Task: estimate the ωB97M-V/SMD//B3LYP-D4 result for the second transition state in the aqueous cleavage of the Si-O bond of Si(OH)3-OPO(OH)2 (a cluster model of phosphosilicate glass) by HF with H3PO4 (3 further explicit waters, etchant at 1 mol/L, its parts already together, associative path; at this point: Si-O breaks).
Answer: Wiberg bond index of the Si–O bond to the leaving group 0.25, IAO partial charge of the central Si 1.95 e and q_IAO(leaving O) -1.01 e